According to DFT-HSE06, H interstitial defect in the vicinity of the monoclinic HfO2(001)/a-SiO2 interface (4.4 Å into the amorphous SiO2 from interface 2, bonded to 1 O at charge +1, bonded to 1 Si at charge -1) (remark: one site in one model; this method missed its lab check) has an A_iso(1H) of the atom with the highest spin population, q = 0 of 1469.6 MHz.
At the ωB97M-V//PBE0-D3(BJ) level, the gas-phase reaction HfCl3(NHiPr) → HfCl3(NH2) + propene (remark: not checked against measurements) shows a one-step enthalpy of the transition state relative to the reactants at 298 K of 292.7 kJ mol⁻¹, a one-step Gibbs energy of the transition state relative to the reactants at 298 K and 1 bar of 288 kJ mol⁻¹, a one-step Gibbs energy of the transition state relative to the reactants at 500 K and 1 bar of 284 kJ mol⁻¹ and a one-step Gibbs energy of the transition state relative to the reactants at 700 K and 1 bar of 280 kJ mol⁻¹.